crystal & space group & system & method & remark & extrinsic diffusion activation energy (fixed vacancy concentration) [eV] \\
\hline
titanium disilicide & Cmcm, orthorhombic & silver diffusion by exchange with a vacancy, on Si's site, paired with a vacancy of Si, axes a < c < b & RPBE on r2SCAN geometries & the same calculation in r2SCAN missed its lab check & 0.85 \\
molybdenum monocarbide & P$\bar{6}$m2, hexagonal & lithium diffusion by exchange with a vacancy, on Mo's site, paired with a vacancy of Mo & optB86b-vdW on r2SCAN geometries & the same calculation in r2SCAN missed its lab check & 2.14 \\
TiC & Fm-3m & Na migration by the vacancy mechanism, on Ti's site, paired with a vacancy of Ti & optB86b-vdW on r2SCAN geometries & the same calculation in r2SCAN missed its lab check; a lower path may be missing & 2.47 \\
ScAl & Pm$\bar{3}$m, cubic & tantalum diffusion by exchange with a vacancy, on Al's site, paired with a vacancy of Al & optB86b-vdW on r2SCAN geometries & the same calculation in r2SCAN missed its lab check; the whole cell distorts, so it may depend on the cell's size; an upper bound & 2.82 \\
Nb4N3 & I4/mmm & In migration by the vacancy mechanism, on Nb's site, paired with a vacancy of Nb & optB86b-vdW on r2SCAN geometries & the same calculation in r2SCAN missed its lab check & 3.14 \\
zirconium disilicide & Cmcm, orthorhombic & aluminum diffusion by exchange with a vacancy, on Si's site, paired with a vacancy of Si, axes c < a < b & RPBE on r2SCAN geometries & the same calculation in r2SCAN missed its lab check & 1.23 \\
Ni2Al3 & P-3m1 & Sn migration by the vacancy mechanism, starting from Sn on Ni's site and a vacancy of Ni, whose lowest pair has Sn moved to Al's site & PBEsol on r2SCAN geometries & the same calculation in r2SCAN missed its lab check; an upper bound & 1.41 \\
molybdenum phosphide & P$\bar{6}$m2, hexagonal & germanium diffusion by exchange with a vacancy, on Mo's site, paired with a vacancy of Mo & r2SCAN & this method missed its lab check; a structure wasn't relaxed in its final electronic state; an upper bound & 3.42 \\
tantalum nitride & P$\bar{6}$m2, hexagonal & bismuth diffusion by exchange with a vacancy, on Ta's site, paired with a vacancy of Ta & optB86b-vdW on r2SCAN geometries & the same calculation in r2SCAN missed its lab check; a structure wasn't relaxed in its final electronic state & 3.00 \\
zirconium carbide & Fm$\bar{3}$m, cubic & cobalt diffusion by exchange with a vacancy, on C's site, paired with a vacancy of C & r2SCAN & this method missed its lab check & 2.16 \\
Ru$_{2}$Al$_{3}$ & I4/mmm, tetragonal & rhodium diffusion by exchange with a vacancy, starting from Rh on Al's site and a vacancy of Al, whose lowest pair has Rh moved to Ru's site & PBEsol on r2SCAN geometries & the same calculation in r2SCAN missed its lab check; an upper bound & 0.68 \\
copper dialuminide & I4/mcm, tetragonal & osmium diffusion by exchange with a vacancy, on Al's site, paired with a vacancy of Al & PBEsol on r2SCAN geometries & the same calculation in r2SCAN missed its lab check & 0.90 \\
niobium carbide & Fm$\bar{3}$m, cubic & germanium diffusion by exchange with a vacancy, on C's site, paired with a vacancy of C & r2SCAN & this method missed its lab check & 3.29 \\
trimolybdenum silicide & Pm$\bar{3}$n, cubic & tantalum diffusion by exchange with a vacancy, on Mo's site, paired with a vacancy of Mo & PBEsol on r2SCAN geometries & the same calculation in r2SCAN missed its lab check; an upper bound & 3.24 \\
tantalum diboride & P6/mmm, hexagonal & iron diffusion by exchange with a vacancy, on Ta's site, paired with a vacancy of Ta & optB86b-vdW on r2SCAN geometries & the same calculation in r2SCAN missed its lab check; an upper bound & 4.81 \\
nickel monoaluminide & Pm$\bar{3}$m, cubic & potassium diffusion by exchange with a vacancy, on Ni's site, paired with a vacancy of Ni & RPBE on r2SCAN geometries & the same calculation in r2SCAN missed its lab check; may not be converged with the cell's size; an upper bound & 2.20 \\
nickel disilicide & Fm$\bar{3}$m, cubic & antimony diffusion by exchange with a vacancy, on Si's site, paired with a vacancy of Si & PBEsol on r2SCAN geometries & the same calculation in r2SCAN missed its lab check; an upper bound & 0.70 \\
hafnium carbide & Fm$\bar{3}$m, cubic & nickel diffusion by exchange with a vacancy, on Hf's site, paired with a vacancy of Hf & r2SCAN & this method missed its lab check; a lower path may be missing & 2.44 \\
ruthenium monosilicide & Pm$\bar{3}$m, cubic & aluminum diffusion by exchange with a vacancy, on Si's site, paired with a vacancy of Si & RPBE on r2SCAN geometries & the same calculation in r2SCAN missed its lab check & 2.41 \\
iridium oxide & P4$_{2}$/mnm, tetragonal & silver diffusion by exchange with a vacancy, on Ir's site, paired with a vacancy of Ir & r2SCAN & this method missed its lab check; a structure wasn't relaxed in its final electronic state & 4.57 \\
rhodium aluminide & Pm$\bar{3}$m, cubic & osmium diffusion by exchange with a vacancy, starting from Os on Al's site and a vacancy of Al, whose lowest pair has Os moved to Rh's site & optB86b-vdW on r2SCAN geometries & the same calculation in r2SCAN missed its lab check; an upper bound & 1.75 \\
cobalt disilicide & Fm$\bar{3}$m, cubic & zinc diffusion by exchange with a vacancy, on Si's site, paired with a vacancy of Si & optB86b-vdW on r2SCAN geometries & the same calculation in r2SCAN missed its lab check; a structure wasn't relaxed in its final electronic state; an upper bound & 1.25 \\
dititanium nitride & P4$_{2}$/mnm, tetragonal & calcium diffusion by exchange with a vacancy, on Ti's site, paired with a vacancy of Ti & PBEsol on r2SCAN geometries & the same calculation in r2SCAN missed its lab check & 2.06 \\
dinickel silicide & Pnma, orthorhombic & aluminum diffusion by exchange with a vacancy, on Ni's site, paired with a vacancy of Ni, axes b < a < c & optB86b-vdW on r2SCAN geometries & the same calculation in r2SCAN missed its lab check & 1.11 \\